First-principles data

[r2SCAN meta-GGA] a-InGaZnO4 at a low density of 5.53 g/cm³, O atom (bonded to 2 In, 1 Ga and 1 Zn; 3.39 Å from the defect) at an O vacancy holding one H (charge +1; as H on metal; the missing O was bonded to 2 In and 1 Ga; nearest metals In at 2.0 Å, In at 2.2 Å, Ga at 2.9 Å, Ga at 3.1 Å and Zn at 3.2 Å) (remark: not checked against measurements; a learned potential made the glass; without the cell's charged background, about 0.2 eV higher per unit of positive charge; with the core hole its sign may differ): ΔE_B(O 1s, initial state) with respect to the pristine-film O average = 0.53 eV, initial-state O 1s core-level shift (CLS) from the same atom's binding energy in the pristine structure = 0.02 eV